Simulation summary

CrPoI (space group P-3m1) by r²SCAN+rVV10 → density 7.04 g/cm³, energy above competing phases -34 meV/atom, cohesive energy 2.97 eV/atom
SrMg2O3 (space group P4_2/mnm) by r²SCAN → density 3.39 g/cm³, energy above competing phases 172 meV/atom, cohesive energy 5.09 eV/atom
Au2RuMoO6 (space group C2) by r²SCAN → density 7.68 g/cm³, energy above competing phases 164 meV/atom, cohesive energy 4.63 eV/atom
BaV2Se4 (space group I422) by r²SCAN → density 4.45 g/cm³, cohesive energy 4.34 eV/atom, states at Fermi level 0.258 per eV per atom
Pd2SnRuTe6 (space group P2/m) by r²SCAN+rVV10 → density 7.98 g/cm³, energy above competing phases 43 meV/atom, cohesive energy 3.74 eV/atom, states at Fermi level 0.31 per eV per atom
NaTmZnWO6 (space group P2_1) by r²SCANh → density 7.95 g/cm³
Co3Bi (space group Pmna) by r²SCAN+rVV10 → density 9.39 g/cm³, energy above competing phases 70 meV/atom, cohesive energy 4.31 eV/atom, states at Fermi level 0.56 per eV per atom
Sr2ZnGeS5 (space group P21/c) by r²SCAN → density 3.49 g/cm³, energy above competing phases 76 meV/atom, cohesive energy 4.05 eV/atom
Bi2Mg8Te5 (space group P3m1) by r²SCAN+rVV10 → density 4.35 g/cm³, energy above competing phases 34 meV/atom, cohesive energy 2.90 eV/atom
Ca2Cu3Mn3Ti2Tc6O24 (space group P1) by r²SCAN+U → density 5.83 g/cm³, energy above competing phases 35 meV/atom
scandium oxybromide (space group R-3m) by r²SCAN+rVV10 → density 4.40 g/cm³, energy above competing phases 6 meV/atom, cohesive energy 5.92 eV/atom
Sr2RhO5 (space group Pna2_1) by r²SCAN → density 5.55 g/cm³, energy above competing phases 3 meV/atom, cohesive energy 4.85 eV/atom
W3O8 (space group C2/m) by r²SCAN+U → density 6.45 g/cm³, energy above competing phases 99 meV/atom
MgSn2P2 (space group R-3m) by r²SCAN+rVV10 → density 4.84 g/cm³, cohesive energy 3.42 eV/atom, states at Fermi level 0.194 per eV per atom
CuAu2GeP2 (space group R-3m) by r²SCAN+rVV10 → density 8.17 g/cm³, energy above competing phases 187 meV/atom, cohesive energy 3.77 eV/atom, states at Fermi level 0.17 per eV per atom
Cu10In4Ga5AlS20 (space group P1) by r²SCAN → density 4.48 g/cm³, energy above competing phases 5 meV/atom, cohesive energy 3.84 eV/atom
AlMoO3(PO4) (space group P2_1/c) by r²SCAN+rVV10 → density 3.38 g/cm³, energy above competing phases 39 meV/atom, cohesive energy 5.85 eV/atom
LaHfSbO5 (space group P2) by r²SCAN+rVV10 → density 7.29 g/cm³, energy above competing phases 50 meV/atom, cohesive energy 6.59 eV/atom
Y2PtAs2 (space group Ibam) by r²SCAN → density 7.63 g/cm³, energy above competing phases 176 meV/atom, cohesive energy 5.31 eV/atom, states at Fermi level 0.07 per eV per atom
Cu5InO4 (space group P2/c) by r²SCAN → density 6.74 g/cm³, energy above competing phases 101 meV/atom, cohesive energy 4.07 eV/atom
Ga3S4 (space group P1) by r²SCAN+rVV10 → density 3.67 g/cm³, energy above competing phases 39 meV/atom, cohesive energy 3.82 eV/atom
Y4MnFe3O12 (space group P2_1/c) by r²SCAN → density 5.70 g/cm³, energy above competing phases 3 meV/atom
Mn2Fe (space group I4/mmm) by r²SCAN → density 7.06 g/cm³, cohesive energy 3.66 eV/atom, states at Fermi level 0.723 per eV per atom
MnNi4Be2Ga (space group P4/mmm) by r²SCAN → density 7.62 g/cm³, energy above competing phases 56 meV/atom, states at Fermi level 0.25 per eV per atom
ZrMoO5 (space group P-1) by r²SCAN+rVV10 → density 5.18 g/cm³, energy above competing phases 36 meV/atom
hafnium oxynitrate (space group R-3) by r²SCAN+rVV10 → density 4.08 g/cm³, energy above competing phases 49 meV/atom, cohesive energy 4.90 eV/atom
Ba3Mn4Hg2As4 (space group I4/mmm) by r²SCAN → density 6.60 g/cm³, cohesive energy 3.28 eV/atom, states at Fermi level 0.30 per eV per atom
NiHfTe4 (space group P2/c) by r²SCAN+rVV10 → density 7.50 g/cm³, energy above competing phases 111 meV/atom, cohesive energy 4.10 eV/atom, states at Fermi level 0.34 per eV per atom
Re2BrCl7 (space group P21/c) by r²SCAN+rVV10 → density 4.66 g/cm³, energy above competing phases 13 meV/atom, cohesive energy 3.49 eV/atom
KSrLaTi2ReO9 (space group P3m1) by r²SCAN+U → density 6.30 g/cm³, energy above competing phases 49 meV/atom
Zn2GaO3(NO3) (space group P-3) by r²SCAN+rVV10 → density 4.29 g/cm³, energy above competing phases 74 meV/atom, cohesive energy 4.10 eV/atom
Mn3FeRuW3O16 (space group C2) by r²SCAN+U → density 6.98 g/cm³, energy above competing phases 24 meV/atom